Formula; Symmetry; System; Theory; Remark; Result; expt.
Ga2Se3; Cc; on the lattice of Ga2S3; hybrid DFT (HSE06); -; calculated E_gap 2.12 eV; unstrained Ga2Se3 (β, Cc): band gap 1.98 eV (300 K, indirect, optical absorption)
TiFeTe; F-43m; -; r²SCAN+rVV10; -; calculated E_gap 1.29 eV; -
Zr3S4Te2; P-3m1; -; DFT (LDA); without LO-TO splitting; highest Γ-point phonon frequency 331 cm⁻¹; -
ordered K0.75Rb0.25F; Cmmm; -; PET-MAD-S 1.6+D3(BJ) (machine-learned potential); -; bulk modulus K 36 GPa; -
LaNi2Si2; I4/mmm; -; PET-OMAD-S (machine-learned potential); -; mean atomic volume 15.8 Å³/atom; -
MgGeN2; R-3m; -; DFT (r2SCAN); -; "crystallographic density Dx 5.518 g cm⁻³; mean NN distance 2.075 Å; mean Ge–neighbor distance (2 nearest neighbors) 2.037 Å"; MgGeN2 (Pna21): density 4.41 g/cm³ (X-ray density, X-ray powder diffraction)
ordered V2Te0.75Se0.25; I4mm; -; r²SCAN+D3(BJ); -; "average DOS within approximately ±0.4 eV of the Fermi level 0.780 states/eV per atom; highest zone-center phonon frequency of the computed cell 322.1 cm⁻¹; enthalpy of mixing ΔH_mix from the P4/nmm end members V2Se and V2Te 5.779 meV atom⁻¹"; -
ZrRhSb; F-43m; +0.5% biaxial strain in the (110) plane; DFT (r2SCAN); -; mean atomic volume 20.9 Å³/atom; -
Au2ZnSiTe4; I-42m; -; mBJ; doubtful: the gap is so narrow that the bands may be crossed or inverted; calculated Eg^dir 0.108 eV; -
LiBa2CuP2; P-6m2; -; HSE12s; -; calculated E_gap 0.99 eV; -
Sn2CN4; Aea2; +2.4% strain applied along the [001] axis; DFT (r2SCAN); without LO-TO splitting; highest Γ-point phonon frequency 2184 cm⁻¹; -
AuHg2AlS4; I-42m; -; PET-OMat-S+D3(BJ) (machine-learned potential); -; mean atomic volume 23.1 Å³/atom; -
K2TaNbO6; Imm2; -; DFT (LDA); -; calculated E_gap 1.99 eV; KTa0.5Nb0.5O3 (alloy): band gap 3.6 eV
K2AuH; R-3m; -; MS1; -; formation enthalpy -0.20 eV per atom; -
Hf2WC3; P-3m1; -; WC; -; average DOS within approximately ±0.2 eV of the Fermi level 0.243 states/eV per atom; -
ordered Sn0.5Ge0.2Si0.3; R3m; -; DFT (LDA); -; average DOS within approximately ±0.2 eV of the Fermi level 0.118 states/eV per atom; -
Li2YGaTe4; I-4; -; DFT (r2SCAN); doubtful; harmonic average of the effective mass of holes over crystal directions 2.801 m0; -
K2TaSCl5; I4mm; -; PET-MAD-S 1.6+D3(BJ) (machine-learned potential); -; formation enthalpy -1.90 eV per atom; -
Rb3CO3F; P6_3/m; -; DD-RSH-CAM; -; calculated E_gap 8.26 eV; -
Sc3AsS2Se4; Cm; +2.25% uniaxial deformation along [010], cell otherwise fixed; HSE03; -; calculated E_gap 1.36 eV; -
ZnSc2HfO6; R-3; -; DFT (PBEsol); without LO-TO splitting; highest Γ-point phonon frequency 649 cm⁻¹; -
V3PdCu; Fmm2; -; DFT (r2SCAN); -; "lattice constant a 4.269 Å; unit-cell edge length b 4.270 Å; unit cell dimension c 14.46 Å; crystallographic density Dx 8.134 g cm⁻³; mean NN distance 2.562 Å; mean Cu–neighbor distance (14 nearest neighbors) 2.752 Å"; -
SrRhP; P-6m2; -; LAK; -; average DOS within approximately ±0.2 eV of the Fermi level 0.875 states/eV per atom; -
Hf2CuSn; P4/mmm; -; SevenNet-l3i5 (machine-learned potential); -; mean atomic volume 19.4 Å³/atom; -
10H-carborundum; P3m1; +1% uniaxial deformation along [0001], cell otherwise fixed; DFT (PBEsol); -; calculated E_gap 1.86 eV; unstrained SiC (4H, P63mc): band gap 3.3 eV
Zr2Se; P-3m1; on the lattice of Zr2S; DFT (r2SCAN); without LO-TO splitting; highest Γ-point phonon frequency 275 cm⁻¹; -
B2 TiCo; Pm-3m; -; PBEsol+DMFT; -; "largest long-lived d-shell local moment in the paramagnetic state 0.486 μ_B; max. d-shell μ_inst 1.627 μ_B; quasiparticle mass enhancement 1/Z 1.694"; -
TiVSi; P4/nmm; -; WC; -; average DOS within approximately ±0.2 eV of the Fermi level 0.535 states/eV per atom; -
LaAuSn; P63mc; -1% biaxial strain in the (0001) plane; DFT (PBEsol); doubtful: the average over energy may be far from the value at the Fermi level itself, and can even change the other way; average DOS within approximately ±0.2 eV of the Fermi level 0.220 states/eV per atom; -
LaRhBN; P4/nmm; -; DFT (PBEsol); without LO-TO splitting; highest Γ-point phonon frequency 958 cm⁻¹; -
NiSnIn; Imma; -; SevenNet-0 (machine-learned potential); -; mean atomic volume 20.4 Å³/atom; -
vanadium(II) selenide; P6_3/mmc; -1% strain applied along the [0001] axis; DFT (r2SCAN); not the ground state; "average DOS within approximately ±0.2 eV of the Fermi level 0.114 states/eV per atom; spin polarization near EF 26.78 %; largest local spin magnetic moment μ_spin 2.707 μ_B; total energy per atom referenced to zero strain 0.681 meV atom⁻¹; σ (uniaxial, tension positive) -1.052 GPa"; -